Calculated properties

## Sn2TeAt2 (R-3m)
r2SCAN+rVV10 shifted to the HSE06 gap results
refractive index perpendicular to the c axis at 589 nm: 5.85
refractive index at 589 nm for light polarized along c: 4.66

## PdIBr (P2_1/c)
r2SCAN+rVV10 shifted to the HSE06 gap results
RI at 589 nm (along b): 4.28
refractive index n for 589 nm light polarised at 46° to the c axis: 4.12
real part of the refractive index at 589 nm with the electric field 32° off the a axis: 3.51

## W2Te3Se (P-6m2)
r2SCAN+rVV10 shifted to the HSE06 gap results
refractive index perpendicular to the c axis at 589 nm: 4.58
refractive index at 589 nm for light polarized along c: 3.75

## TbErI6 (C2)
r2SCAN+rVV10 shifted to the HSE06 gap results
RI (λ = 589 nm, ⊥ ab plane): 2.15
a-axis refractive index at 589 nm: 2.20
RI at 589 nm (along b): 2.20

## LaCu2PuO2Te2 (P4mm)
r2SCAN shifted to the HSE06 gap results
refractive index perpendicular to the c axis at 589 nm: 2.95
refractive index at 589 nm for light polarized along c: 3.01

## BaLaCuO2(BO3) (P4bm)
r2SCAN shifted to the HSE06 gap results
refractive index perpendicular to the c axis at 589 nm: 2.24
refractive index at 589 nm for light polarized along c: 1.89

## H2SeO3 (P2_12_12_1)
r2SCAN+rVV10 shifted to the HSE06 gap results
a-axis refractive index at 589 nm: 1.83
RI at 589 nm (along b): 1.79
refractive index at 589 nm for light polarized along c: 1.69

## cesium actinium neptunium selenide (Cs2AcNpSe4) (P2/m)
r2SCAN+rVV10 shifted to the HSE06 gap results
RI (λ = 589 nm, ⊥ ab plane): 2.21
a-axis refractive index at 589 nm: 2.49
RI at 589 nm (along b): 2.59